Calculated properties

DFT (PBEsol) run on Zr2Ge [I4/mcm, no. 140], (101) face, 8.3 Å film finished: γ_surf = 2.06 J/m^2
r2SCAN meta-GGA run on ScGe [Pnma, no. 62], (001) face, 8.1 Å film finished: γ_surf = 1.72 J/m^2
DFT-LDA run on K2SiH6 [P-3m1], (11-20) surface, 10.6 Å film (remark: doubtful: it includes the strain energy of another functional's geometry) finished: γ_surf = 0.48 J/m^2
DFT-LDA run on MgSc2Pt2 [P4/mbm], (100) surface, 11.2 Å film finished: γ_surf = 1.92 J/m^2
PET-OMat-S (machine-learned potential) run on InCdTiCl6 [P312, no. 149], (11-20) face, 6.6 Å film finished: γ_surf = 0.08 J/m^2
mBEEF run on Ga6P2As3Sb [Cm, no. 8], (010) face, 6.0 Å film (remark: doubtful: it includes the strain energy of another functional's geometry) finished: γ_surf = 0.64 J/m^2
PET-MAD-S 1.6 (machine-learned potential) run on Ca2Pt2GaSn3 [Cm, no. 8], (010) face, 10.9 Å film finished: γ_surf = 0.98 J/m^2
DFT (PBEsol) run on MnIrCoAl [F-43m], (110) surface, 8.3 Å film finished: γ_surf = 2.53 J/m^2
r2SCAN+SOC run on Sc2RuBi [P4/mmm], (110) surface, 6.9 Å film finished: γ_surf = 1.19 J/m^2
r2SCAN meta-GGA run on Sc2CoGa [Fm-3m, no. 225], (110) face, 4.5 Å film (remark: not the ground state; doubtful: it includes the strain energy of another functional's geometry) finished: γ_surf = 1.44 J/m^2
r2SCAN meta-GGA run on SrAgBi [Pnma, no. 62], (010) face, 9.9 Å film (remark: doubtful: it includes the strain energy of another functional's geometry) finished: γ_surf = 0.65 J/m^2
vdW-DF-cx run on SrMgAg [Pnma], (001) surface, 8.8 Å film finished: γ_surf = 0.95 J/m^2